Calculated properties

Calculations on amorphous Ge29Ga15Se56 with HSE06 (remark: a learned potential made the glass) yield a calculated band gap excluding tail states of 2.18 eV.